Calculated properties

RPBE gives Se substituting for Cu at the Σ5 (210)[001] symmetric tilt grain boundary in fcc Cu (one Se atom per 0.14 nm² of boundary, pulled along its normal at 0 K with the lateral lattice held, 30-site bicrystal 3.6 Å across at its narrowest with boundaries 12 Å apart, strain counted from the clean bicrystal's length, tension positive) a normal stress (at 0% strain) of -5.7 GPa, a normal stress (at 3% strain) of -1.6 GPa, a normal stress (at 6% strain) of 1.9 GPa and a normal stress (at 9% strain) of 2.9 GPa.